{"compound": "Ti3Ir2NiInAl2 (010)", "space_group": "Amm2", "system": "12.5 Å thick layer", "method": "DFT-HSE06", "computed band gap [eV]": 0.0}
{"compound": "YbPb", "space_group": "P4/mmm", "system": "(110) surface, 10.0 Å film", "method": "DFT-HSE06", "computed band gap [eV]": 0.0}
{"compound": "In2GaAlTe4 (100)", "space_group": "I-42m", "system": "4.1 Å thick layer", "method": "DFT-HSE06", "computed band gap [eV]": 1.0}
{"compound": "Cd3Zn2SeTe4", "space_group": "Cm", "method": "DFT-HSE06", "computed band gap [eV]": 1.4}